1. amorphous InGaZnO4, O atom (bonded to 2 In, 1 Ga and 1 Zn; 3.86 Å from the defect) at interstitial H (charge +1; as a hydroxyl; nearest metals Ga at 2.3 Å, In at 2.6 Å, Ga at 2.6 Å, Zn at 2.7 Å and Ga at 2.9 Å): HSE06 on r2SCAN geometries (remark: such values missed their lab check; a learned potential made the glass) ¹⁷O quadrupolar coupling constant C_Q -2.45 MHz